AgGaP2Se6 monolayer isostructural with monolayer CuInP2S6, relaxed from a polar start / r²SCAN+rVV10 (remark: not checked against measurements; it has no polar well) / distance between the top and bottom atomic planes: 3.43 angstrom / step in the planar-averaged electrostatic potential, upper vacuum minus lower: 0.000 V